When PbAl2TiO6 (R32) is calculated with SevenNet-l3i5 (machine-learned potential), the lowest optical phonon at the zone centre (negative if imaginary) is -297.2 cm⁻¹.

When ordered GaP$_{0.25}$As$_{0.5}$Sb$_{0.25}$ (P3m1, No. 156) is calculated with PET-MAD-S 1.6 (machine-learned potential), the lowest optical phonon at the zone centre (negative if imaginary) is 48.06 cm⁻¹.

We ran GGA-PBEsol on ordered InGa$_{0.5}$Al$_{0.5}$S$_3$ (P$\bar{6}$m2, No. 187) (at 4 GPa) and found that its lowest optical phonon at the zone centre (negative if imaginary) is -123.0 cm⁻¹.

When Na$_3$MgYSe$_4$ (P$\bar{4}$3m, No. 215) is calculated with PET-OMat-S (machine-learned potential), the lowest optical phonon at the zone centre (negative if imaginary) is 29.63 cm⁻¹.

We ran MACE-MPA-0 (machine-learned potential) on CeNi$_4$Ge (Cmmm, No. 65) and found that its lowest optical phonon at the zone centre (negative if imaginary) is 87.17 cm⁻¹.

When MgSnO$_2$ (P4mm, No. 99) (at 2 GPa) is calculated with PET-OMat-S+D3(BJ) (machine-learned potential), the lowest optical phonon at the zone centre (negative if imaginary) is 203.2 cm⁻¹.

We ran bond-order (force field) on ZnCd3Te4 (P-43m) (-3.6% uniaxial strain along [110], other dimensions held) and found that its lowest optical phonon at the zone centre (negative if imaginary) is 68.24 cm⁻¹.

We ran PBE+U on SrCaHf2O6 (Imm2) and found that its lowest optical phonon at the zone centre (negative if imaginary) is 34.04 cm⁻¹.

We ran PET-MAD-S 1.6 (machine-learned potential) on B2 AlNi (+4.5% biaxial strain in the (111) plane) and found that its lowest optical phonon at the zone centre (negative if imaginary) is 239.0 cm⁻¹.

We ran GGA-PBEsol on anti-Ruddlesden-Popper Sr$_4$Sb$_2$O and found that its lowest optical phonon at the zone centre (negative if imaginary) is -39.12 cm⁻¹.

When MnFe$_2$ (P$\bar{3}$m1, No. 164) is calculated with PET-OMat-S (machine-learned potential), the lowest optical phonon at the zone centre (negative if imaginary) is 104.6 cm⁻¹.

We ran PBEsol+D3(BJ) on ordered In$_{0.5}$Ga$_{0.5}$As (P3m1, No. 156) (-3% biaxial strain in the (10-10) plane) and found that its lowest optical phonon at the zone centre (negative if imaginary) is 29.26 cm⁻¹.